r2SCAN predicts that Ba5Sn2 in C2/c has a stiffness coefficient c<sub>11</sub> of 34.1 GPa, a stiffness coefficient c<sub>12</sub> of 12.4 GPa, a stiffness coefficient c<sub>13</sub> of 5.1 GPa, a stiffness coefficient c<sub>22</sub> of 27.1 GPa, a stiffness coefficient c<sub>23</sub> of 11.0 GPa and a stiffness coefficient c<sub>33</sub> of 8.8 GPa.
r2SCAN gives tetragonal ordered Mg<sub>0.75</sub>Zn<sub>0.25</sub>Ga<sub>3</sub> in P4/mmm a perceptual lightness L* of 96, a CIELAB a* (+ red, − green) of 0.00, a CIELAB b* (+ yellow, − blue) of 0.00 and a colour coordinate C* (CIELAB) of 0.00.
r²SCAN+rVV10 gives rhombohedral AgBi<sub>2</sub>TeS<sub>3</sub> in R-3m a reflectivity at 450 nm of 42 %, a reflectivity at 550 nm of 39 %, a reflectivity at 633 nm of 34 % and a reflectivity at 650 nm of 33 %.
r2SCAN gives hexagonal HfPdIn in P-62m a size of the In NMR quadrupolar coupling C<sub>Q</sub> of 111 MHz and a highest-frequency In NQR line of 17.8 MHz.
HSE06 gives LaAuAs in Cm a theoretical band gap including spin-orbit coupling of 0.00 eV.
r2SCAN predicts that rhombohedral Tl<sub>2</sub>PbOsO<sub>6</sub> in R-3 has a distance between the nearest osmium and oxygen atoms of 1.86 Å, a distance between the nearest lead and oxygen atoms of 2.52 Å and a distance between the nearest thallium and oxygen atoms of 2.63 Å.
r2SCAN gives cubic Ni<sub>3</sub>CuC in Pm-3m a plasma energy of 3.46 eV, a root-mean-square Fermi velocity of 2.96 ×10⁵ m/s, a λ × ρ<sub>0</sub> of 13.3 ×10⁻¹⁶ Ω m² and a spin polarization P of the electric current of 33 %.
r²SCAN+rVV10 gives orthorhombic RuICl<sub>2</sub> in Cmcm a ΔE<sub>f</sub> of -0.58 eV/atom.
r²SCAN+rVV10 gives orthorhombic Ga<sub>2</sub>AmSe<sub>4</sub> in Cccm an average volume per atom of 25.6 Å3/atom.
r²SCAN+rVV10 gives cubic Zn<sub>3</sub>MnTe<sub>4</sub> in P-43m a density-of-states mass of conduction electrons of 0.91 m_0, a conduction band effective density of states N<sub>c</sub> at 300 K of 2.2e+19 per cm³, an E(next same-spin CB) − E(lowest CB) of 0.04 eV, an effective mass of a hole (m*<sub>h</sub>) of 0.51 m_0, a valence-band density-of-states effective mass of 2.3 m_0 and a 300 K effective density of valence-band states N<sub>V</sub> of 8.6e+19 per cm³.
r²SCAN+U+rVV10 predicts that Br6 K2 Rb1 Ti1 in P1 has a density-of-states mass of conduction electrons of 9.3 m_0, a conduction band effective density of states N<sub>c</sub> at 300 K of 7.1e+20 per cm³, an E(next same-spin CB) − E(lowest CB) of 0.04 eV, a separation between the spin-up and spin-down conduction band minima of 0.67 eV, an effective mass of a hole (m*<sub>h</sub>) of 16 m_0 and a valence-band density-of-states effective mass of 8.4 m_0.
r²SCAN+U gives orthorhombic MgMn<sub>2</sub>(PO<sub>4</sub>)<sub>2</sub> in Amm2 a total magnetic moment per atom of 0.00 μB per atom.